Simulation summary

Rb2KCu3Bi2 (#166) was studied in SOGGA (remark: doubtful), where its effective mass of electrons equals 0.40 m₀.

Within TM, SrSnZr2O6 (#146) (at 4 GPa) is found to have an effective mass of electrons of 0.75 m₀.

Within hybrid DFT (HSE06), LiAgCrO4 (#82) is found to have an effective mass of electrons of 2.05 m₀.

Within DFT (r2SCAN), Au2HgSiS3Se (#8) (on the lattice of Ag2HgSiS3Se) (remark: doubtful) is found to have an effective mass of electrons of 0.35 m₀.

Within DFT (PBEsol), BeZn6S7 (R3m) is found to have an effective mass of electrons of 0.19 m₀.

orthorhombic-II HfO2 (+3% biaxial strain in the (001) plane, other dimensions held) was studied in DFT (r2SCAN), where its effective mass of electrons equals 1.12 m₀.

Within v2-sregTM, ZrTeSe4 (C2/m) (+1.5% biaxial strain in the (100) plane) is found to have an effective mass of electrons of 0.16 m₀.

RbMg4As3 (#123) was studied in LMBJ, where its effective mass of electrons equals 0.44 m₀.

Ga3Se2S (#156) (+1.5% biaxial strain in the (0001) plane) was studied in TASK, where its effective mass of electrons equals 0.30 m₀.

RbGaAsH (#186) was studied in DFT (r2SCAN), where its effective mass of electrons equals 0.10 m₀.

Within optB88-vdW, C2I4O2Pt2 (#15) (-2.25% biaxial strain in the (001) plane, other dimensions held) is found to have an effective mass of electrons of 1.61 m₀.

Within DFT (r2SCAN), α-GeSe (+0.75% uniaxial strain along [010]) is found to have an effective mass of electrons of 0.25 m₀.

S8O (Pca21) (at 4 GPa) was studied in rev-vdW-DF2, where its effective mass of electrons equals 1.27 m₀.

Pb3Cd2Se5 (#166) was studied in DFT (r2SCAN), where its effective mass of electrons equals 0.19 m₀.

KAg2PCl6 (#146) (+2% biaxial strain in the (0001) plane) was studied in WC, where its effective mass of electrons equals 1.23 m₀.

IrTe6Br3 (R-3c) (-0.75% uniaxial strain along [0001]) was studied in rev-vdW-DF2, where its effective mass of electrons equals 0.30 m₀.

Within DFT (PBEsol), CuAgC4N6 (#38) is found to have an effective mass of electrons of 0.38 m₀.

CaGa4O7 (#15) (+0.5% uniaxial strain along [010]) was studied in DFT (PBEsol), where its effective mass of electrons equals 0.35 m₀.

Ba2CaF6 (#139) was studied in DFT (PBEsol), where its effective mass of electrons equals 0.57 m₀.

MgAs2O6 (#113) was studied in HLE17, where its effective mass of electrons equals 0.25 m₀.

Within DFT (r2SCAN), RbLiZnTe2 (#119) is found to have an effective mass of electrons of 0.20 m₀.

Within DFT (PBEsol), LuHfNO2 (#74) is found to have an effective mass of electrons of 0.35 m₀.

Within DFT-LDA, ordered Ga0.5Al0.5Se (#187) is found to have an effective mass of electrons of 0.56 m₀.

AgAlGeO4 (#82) (-2.4% biaxial strain in the (001) plane) was studied in DFT (PBEsol), where its effective mass of electrons equals 0.79 m₀.

β-Si3N4 (-2.4% uniaxial strain along [0001]) was studied in DFT-LDA, where its effective mass of electrons equals 0.77 m₀. Experiment gives Si3N4 (amorphous) an electron mass of 0.5 m_e (film, approximate value).

AgAlTe2 (#33) was studied in TM, where its effective mass of electrons equals 0.14 m₀.

Within TM, HfTiSnS6 (#8) (remark: doubtful) is found to have an effective mass of electrons of 0.78 m₀.

MgZnPbCrO6 (R3) was studied in r2SCAN+rVV10 (remark: doubtful), where its effective mass of electrons equals 2.19 m₀.

C5H4N2O3Se2 (#2) was studied in r2SCAN+D3(BJ)-ATM, where its effective mass of electrons equals 2.52 m₀.

NiSeBr (#12) (on the lattice of PdSeBr) was studied in rev-vdW-DF2 (remark: doubtful: the gap is so narrow that the bands may be inverted), where its effective mass of electrons equals 0.71 m₀.

C16H8Br2N2O2 (#14) was studied in r2SCAN+rVV10 (remark: doubtful), where its effective mass of electrons equals 6.79 m₀.

BiSbTe2O7 (#15) was studied in DFT (r2SCAN), where its effective mass of electrons equals 0.70 m₀.